compound & space group & case & functional & work function [eV] \\
\hline
Ga₂Ir₄FeMg & P4/mmm, no. 123 & (101) face, outermost layer half a plane of MgFe, subsurface 2 Ir & r²SCAN & 4.01 \\
Ag₈Ca₁₉N₇ & Fm3̄m, no. 225 & (311) face, outermost layer Ca₂Ag (out of Ca₇Ag), subsurface N, N, Ag, 5 Ca (out of Ca₇Ag) and 2 N & r²SCAN & 2.94 \\
anti-Th3P4-type Bi₃Pr₄ & - & (100) face, outermost layer half a plane of Bi, subsurface 2 Pr & r2SCAN+rVV10 & 3.37 \\
Bi₂Sr₃O & Cmcm, no. 63 & (021) face, outermost layer O, subsurface Sr & r2SCAN+rVV10 & 3.50 \\
Mn₅GeB₂ & I4/mcm, no. 140 & (001) face, outermost layer Ge, subsurface 2 Mn & r²SCAN & 4.63 \\
In₄MnMgSe₈ & R3m, no. 160 & (011̄2) face, outermost layer half a plane of Mg, subsurface 2 Se & r2SCAN+rVV10 & 4.99 \\
Al₂₀Cr₂Ce & Fd3̄m, no. 227 & (100) face, outermost layer 4 Al, subsurface Al & r²SCAN & 4.34 \\
ZnRu₄Ti₃ & R3̄m, no. 166 & (011̄2) face, outermost layer half a plane of Ru, subsurface 2 Ti & r²SCAN & 3.87 \\
LiCa₂C₃H & P4/mbm, no. 127 & (110) face, outermost layer Ca, subsurface C & r²SCAN & 3.31 \\
La2CuAl7 & P4mm & (001) surface, ending in Al over 2 Al & r²SCAN & 4.32 \\
BaIrO3 & C2/c & (001) surface, ending in half a plane of Ir over O & r²SCAN & 4.22 \\
BaMg2Pt2 & I4/mmm & (101) surface, ending in Mg over Pt & r²SCAN & 3.67 \\